hydroxylated monoclinic HfO2(-111), with 2.3 terminal OH and 2.3 bridging OH per nm², C atom (bonded to 3 H and Al, and to Hf of the surface) of intact adsorbed AlHMe2, coverage 0.76 per nm² / HSE06 ΔSCF on r²SCAN+rVV10 geometries (remark: its lab check passed, but had no case like this; a bond of the surface opens) / binding energy Eb of the carbon 1s level with respect to the vacuum level of the surface without adsorbates (calibrated to one measured line): 288.29 eV
Si, Ge on a lattice site adjacent to interstitial N (Ge(Si)–N(i)), net spin moment: 0 μB for charge +1, 1 μB for charge 0 / HISS (remark: such values missed their lab check) / vertical PL energy, conduction band electron captured by the defect at q = +1: 0.63 eV / Franck-Condon photoionization energy for electron release from charge 0: 0.94 eV / vertical emission energy for radiative capture of a hole by the defect in charge state 0: 0.48 eV / vertical optical ionization energy, hole to the valence band, initial charge state +1: 0.79 eV